DFT results

| Formula | Space group | Method | Spectral width of the hyperbolic regime [eV] | Average imaginary part of the interband relative permittivity (800–2500 nm) |
|---|---|---|---|---|
| YPtGa3 | I4mm | DFT-r2SCAN | 0.00 | 36 |
| TaAuZn2 | #123 | DFT-r2SCAN | 0.00 | 34 |
| BaMgAg | Pnma | DFT-r2SCAN | 0.00 | 36 |
| PdGe3Te4 | #44 | r²SCAN+rVV10 | 0.00 | 71 |
| La5IrAu2 | #55 | DFT-r2SCAN | 0.00 | 45 |
| Sr3In9Ga2 | #71 | DFT-r2SCAN | 0.00 | 54 |
| Y4As2TeSe | #10 | r²SCAN+rVV10 | 0.00 | 4.5 |
| SrPd4Ag8 | I4/mmm | DFT-r2SCAN | 0.00 | 34 |
| Rh2Ga | #139 | DFT-r2SCAN | 0.00 | 39 |
| LaY2Al | #123 | DFT-r2SCAN | 0.00 | 32 |
| Ti6IrPd | #139 | DFT-r2SCAN | 0.00 | 47 |
| Ca2Pd4GaAl3 | P-4m2 | DFT-r2SCAN | 0.00 | 46 |